First-principles data

formula  symmetry  case  functional  remark  energy of substitution [eV]
orthorhombic perovskite TiBaO<sub>3</sub>  -  As-on-Ti substitution (AsTi), substituted fraction x = 1/6  vdW-DF-C09  doubtful: it includes the strain energy of another functional's geometry  7.65
NbAu2  P6/mmm  W substituting for Nb, 1 in 9  r2SCAN+rVV10  doubtful  2.11
SnGeS<sub>2</sub>Se<sub>2</sub>  P2<sub>1</sub>/m, no. 11  In-on-Sn substitution (InSn), substituted fraction x = 1/4  vdW-DF2  doubtful: it includes the strain energy of another functional's geometry  0.09
TiAl3-type Pd<sub>3</sub>V  -  Ti-on-vanadium substitution (Ti<sub>V</sub>), substituted fraction x = 1/8  r2SCAN+D3(BJ)-ATM  doubtful: it includes the strain energy of another functional's geometry  -1.52
CoHf<sub>2</sub>Ge<sub>2</sub>  Cmmm, no. 65  Fe-on-Co substitution (FeCo), substituted fraction x = 1/6  PBEsol  doubtful: it relaxed to a cell whose proportions differ from the given one's by over 8%  0.18
GaAl2AsSb2  I-4m2  Si substituting for Ga, 1 in 5  r²SCAN  -  1.73
BaNiO3  P63mc  Cs incorporated on the Ba sublattice (Cs_Ba), substitution level 1/6  OFR2  doubtful  4.67
Si<sub>4</sub>C  I4<sub>1</sub>/amd, no. 141  P-on-Si substitution (PSi) (next to 2 C), substituted fraction x = 1/40  LDA  doubtful: it includes the strain energy of another functional's geometry  0.58
α-CdP<sub>2</sub>  -  Sn-on-P substitution (SnP) (site 2 of 2), substituted fraction x = 1/16  PBEsol  -  1.26
ZrS  P4/nmm, no. 129  Ti-on-Zr substitution (TiZr), substituted fraction x = 1/16  PBEsol  -  0.50
Sn<sub>2</sub>Ba<sub>3</sub>O<sub>7</sub>  Cmmm, no. 65  S-on-O substitution (SO) (site 4 of 4), substituted fraction x = 1/14  PBEsol  -  1.23
InGa4Al3P8  P-42m  S substituting for P (next to 1 Al, 2 Ga and 1 In), 1 in 16  r²SCAN  -  0.47
LiScAuAl  F-43m  Lu substituting for Sc, 1 in 8  PBEsol  -  0.24
Sc<sub>5</sub>Te<sub>8</sub>  C2/m, no. 12  Se-on-Te substitution (SeTe) (site 2 of 3), substituted fraction x = 1/16  WC  doubtful: it includes the strain energy of another functional's geometry  -0.77
Ga4Al3P2As5  R3m  Si substituting for Ga (site 3 of 4), 1 in 12  r²SCAN  -  1.81
Ta<sub>2</sub>ZrSiC<sub>4</sub>  P3m1, no. 156  Hf-on-Zr substitution (HfZr), substituted fraction x = 1/4  AM05  doubtful: it includes the strain energy of another functional's geometry  -0.13
TiZr<sub>2</sub>Hf<sub>3</sub>N<sub>6</sub>  P-3m1, no. 164  P-on-N substitution (PN) (site 3 of 3), substituted fraction x = 1/24  r²SCAN  doubtful  2.96
Ga<sub>5</sub>RuHf  P4/mmm, no. 123  Sc-on-Hf substitution (ScHf), substituted fraction x = 1/4  r2SCAN+SOC  -  -0.77
LaPtPdIn  P-6m2  Ag substituting for Pt, 1 in 8  WC  doubtful: it includes the strain energy of another functional's geometry  1.05
Ti3Se4  P63/m  Ge substituting for Ti, 1 in 12  HSE06  doubtful: it includes the strain energy of another functional's geometry  3.44
Ba2InSbSe5  P21  Br substituting for Se (next to 1 In and 2 Sb), 1 in 20  r²SCAN  doubtful: the cells may differ in a second way, such as a distortion that only some of them made, so their differences needn't come from the stated change  -0.10
V<sub>3</sub>O<sub>7</sub>  Pmmn, no. 59  N-on-O substitution (N<sub>O</sub>) (site 1 of 3), substituted fraction x = 1/28  r2SCAN+rVV10  -  3.76
Zn<sub>3</sub>Hg<sub>3</sub>S<sub>4</sub>Se<sub>2</sub>  Pmm2, no. 25  Cu-on-Zn substitution (CuZn) (site 3 of 3), substituted fraction x = 1/6  r2SCAN+rVV10  -  1.68
IrGaAl4  Fddd  Fe substituting for Ir, 1 in 4  HSE06  -  3.98
Al<sub>3</sub>GaSc<sub>4</sub>N<sub>8</sub>  Cm, no. 8  Mg-on-Sc substitution (MgSc) (site 4 of 4), substituted fraction x = 1/8  AM05  doubtful: it includes the strain energy of another functional's geometry  3.46
SrPdPt2O6  Cmmm  Cu substituting for Pd, 1 in 4  PBEsol  -  0.11
lithium niobate-type TiMgO<sub>3</sub>  -  Br-on-O substitution (BrO), substituted fraction x = 1/24  SCAN+rVV10  doubtful: it includes the strain energy of another functional's geometry  6.47
Sc<sub>2</sub>Se  P6<sub>3</sub>/mmc, no. 194  S-on-Se substitution (SSe), substituted fraction x = 1/8  PBEsol  -  -0.58
W<sub>2</sub>VB<sub>2</sub>  P4/mbm, no. 127  Sn-on-vanadium substitution (Sn<sub>V</sub>), substituted fraction x = 1/6  r2SCAN+SOC  -  4.69
Al<sub>2</sub>NbTi  I-4m2, no. 119  Ge-on-Al substitution (GeAl) (site 1 of 2), substituted fraction x = 1/18  PET-OMat-S (machine-learned potential)  -  -0.26
Ti<sub>3</sub>Ge  I4/mmm, no. 139  Si-on-Ge substitution (SiGe), substituted fraction x = 1/9  HSE06  -  -0.12
Sn<sub>3</sub>Sc<sub>5</sub>  P6<sub>3</sub>/mcm, no. 193  Bi-on-Sn substitution (BiSn), substituted fraction x = 1/12  LDA  doubtful: it includes the strain energy of another functional's geometry  0.06